First-principles data

Task: estimate the PBEsol result for the band of the rock of CH2 bonded to C and N (mixed with the C-C stretch of CH2 bonded to C and N; the 3rd highest in wavenumber of 4 such; one mode per cell) at the reacting site after the step O-H* + SiMe3(NC4H8) → O-SiMe2(NC4H8)* + CH4 on α-cristobalite SiO2(101) with 4.9 single silanols per nm² (1.6 nm² cell) (remark: not checked against measurements; the product may have lower forms; rough, from few k-points).
Answer: infrared intensity (per cell, summed over both in-plane directions) 21 km/mol